DFT results

BiGaCr2S6 [No. 11]
functional: r2SCAN meta-GGA
dNN(Ga–S): 2.24 angstrom
dNN(Cr–S): 2.38 angstrom
dNN(Bi–S): 2.62 angstrom

Sc2Pt3Si5 [No. 36]
functional: r2SCAN meta-GGA
dNN(Pt–Si): 2.37 angstrom
dNN(Sc–Pt): 2.68 angstrom
dNN(Sc–Si): 2.78 angstrom

Cu4ZrS4 [I-42m]
functional: r2SCAN meta-GGA
dNN(Cu–S): 2.29 angstrom
dNN(Zr–S): 2.40 angstrom

LiAuI3 [P-1]
functional: r²SCAN+rVV10
dNN(Au–I): 2.61 angstrom
dNN(Li–I): 2.86 angstrom

FeAgAl2 [No. 123]
functional: r2SCAN meta-GGA
dNN(Fe–Al): 2.49 angstrom
dNN(Ag–Al): 2.79 angstrom

CaY2Au4Zn [No. 166]
functional: r2SCAN meta-GGA
dNN(Au–Zn): 2.86 angstrom
dNN(Y–Au): 2.91 angstrom
dNN(Ca–Au): 2.96 angstrom

PdSO4 [No. 9]
functional: r²SCAN+rVV10
dNN(S–O): 1.48 angstrom
dNN(Pd–O): 2.01 angstrom

SrIrGa2 [No. 59]
functional: r2SCAN meta-GGA
dNN(Ir–Ga): 2.54 angstrom
dNN(Sr–Ga): 3.25 angstrom

Ba2Ce(CO3)3F [No. 11]
functional: r²SCAN+U
dNN(C–O): 1.27 angstrom
dNN(Ce–F): 2.42 angstrom
dNN(Ba–O): 2.67 angstrom
dNN(Ba–F): 2.71 angstrom

Th [Im-3m]
functional: r2SCAN meta-GGA
shortest Th–Th distance: 3.48 angstrom

Tl4PaU3S12 [No. 229]
functional: r²SCAN+rVV10
dNN(U–S): 2.58 angstrom
dNN(Pa–S): 2.60 angstrom
dNN(Tl–S): 3.66 angstrom

Yb2Pt(BO3)2 [No. 2]
functional: r2SCAN meta-GGA
dNN(B–O): 1.36 angstrom
dNN(Pt–O): 2.02 angstrom
dNN(Yb–O): 2.19 angstrom

BiTi2Se6 [No. 12]
functional: r²SCAN+rVV10
dNN(Ti–Se): 2.56 angstrom
dNN(Bi–Se): 2.85 angstrom

MgRhCuSn [No. 216]
functional: r2SCAN meta-GGA
dNN(Mg–Cu): 2.73 angstrom
dNN(Mg–Rh): 2.73 angstrom
dNN(Rh–Sn): 2.73 angstrom

Tl2Ag2HfSe4 [No. 12]
functional: r²SCAN+rVV10
dNN(Ag–Se): 2.59 angstrom
dNN(Hf–Se): 2.72 angstrom
dNN(Tl–Se): 3.24 angstrom

K2CuFe(CN)6 [No. 12]
functional: r2SCAN meta-GGA
dNN(C–N): 1.17 angstrom
dNN(Fe–C): 1.87 angstrom
dNN(Cu–N): 1.98 angstrom
dNN(K–N): 2.82 angstrom

NaUVO6 [No. 14]
functional: r2SCAN meta-GGA
dNN(V–O): 1.60 angstrom
dNN(U–O): 1.80 angstrom
dNN(Na–O): 2.39 angstrom

Ba2GeS3F2 [No. 62]
functional: r2SCAN meta-GGA
dNN(Ge–S): 2.18 angstrom
dNN(Ba–F): 2.66 angstrom

Sr3ThS7 [No. 44]
functional: r²SCAN+rVV10
shortest S–S distance: 2.09 angstrom
dNN(Th–S): 2.79 angstrom
dNN(Sr–S): 3.01 angstrom

ordered Sr2CuW0.4Mo0.6O6 [No. 2]
functional: r2SCAN meta-GGA
dNN(Mo–O): 1.91 angstrom
dNN(W–O): 1.91 angstrom
dNN(Cu–O): 1.95 angstrom
dNN(Sr–O): 2.63 angstrom

MgMn3Pd12 [No. 123]
functional: r2SCAN meta-GGA
dNN(Mn–Pd): 2.75 angstrom
shortest Pd–Pd distance: 2.75 angstrom
dNN(Mg–Pd): 2.76 angstrom

Ce3Rh2Ge2 [No. 57]
functional: r2SCAN meta-GGA
dNN(Rh–Ge): 2.56 angstrom
dNN(Ce–Rh): 2.82 angstrom
dNN(Ce–Ge): 3.05 angstrom

LuAgOTe [No. 129]
functional: r2SCAN meta-GGA
dNN(Lu–O): 2.23 angstrom
shortest Ag–Ag distance: 2.81 angstrom
dNN(Ag–Te): 2.92 angstrom

Rb3ScNp2S6 [No. 12]
functional: r²SCAN+rVV10
dNN(Sc–S): 2.65 angstrom
dNN(Np–S): 2.82 angstrom
dNN(Rb–S): 3.27 angstrom

Cs4Pm3TmS8 [No. 166]
functional: r²SCAN+rVV10
dNN(Tm–S): 2.75 angstrom
dNN(Pm–S): 2.83 angstrom
dNN(Cs–S): 3.46 angstrom

LiTlMoBr6 [No. 147]
functional: r²SCAN+U+rVV10
dNN(Li–Br): 2.55 angstrom
dNN(Mo–Br): 2.57 angstrom
dNN(Tl–Br): 2.81 angstrom

Ca2Pd4Sn3Bi [No. 115]
functional: r2SCAN meta-GGA
dNN(Pd–Sn): 2.59 angstrom
dNN(Pd–Bi): 2.77 angstrom
dNN(Ca–Pd): 3.45 angstrom

Ba8Zn2Ga [C2/m]
functional: r2SCAN meta-GGA
dNN(Ba–Zn): 3.30 angstrom
dNN(Ba–Ga): 3.53 angstrom

Ca8InGa2 [C2/m]
functional: r2SCAN meta-GGA
dNN(Ca–Ga): 3.05 angstrom
dNN(Ca–In): 3.28 angstrom

SrCa7Mn6Ti2O20 [P1]
functional: r²SCAN+U
dNN(Ti–O): 1.77 angstrom
dNN(Mn–O): 1.89 angstrom
dNN(Ca–O): 2.24 angstrom
dNN(Sr–O): 2.49 angstrom

Sr2Ca5Mg [No. 139]
functional: r2SCAN meta-GGA
shortest Ca–Ca distance: 3.65 angstrom
dNN(Ca–Mg): 3.65 angstrom
shortest Sr–Sr distance: 4.05 angstrom

Mg2NiPdAs2 [Ibam]
functional: r2SCAN meta-GGA
dNN(Ni–As): 2.42 angstrom
dNN(Pd–As): 2.63 angstrom
dNN(Mg–As): 2.67 angstrom